First-principles data

Formula & Case & Method & Remark & Energy relative to the initial state at s = 0.34 Å [meV per 5-atom cell] & Energy relative to the initial state at s = 0.69 Å [meV per 5-atom cell] & Energy relative to the initial state at s = 1.03 Å [meV per 5-atom cell] & Energy relative to the initial state at s = 1.38 Å [meV per 5-atom cell] & Energy relative to the initial state at s = 1.84 Å [meV per 5-atom cell] & Energy relative to the initial state at s = 2.17 Å [meV per 5-atom cell] \\
\hline
an α-In2Se3-type monolayer of Al2Se2Te (Se-Al-Se-Al-Te from the bottom) & the polar form is the one with its fourfold metal below, uniform polarization reversal at fixed lattice, starting with the fourfold metal below and sixfold above, s is the path length over all atoms & r2SCAN+rVV10 & not checked against measurements & 10.7 & 36.7 & 72.0 & 112.7 & 168.6 & 217.4 \\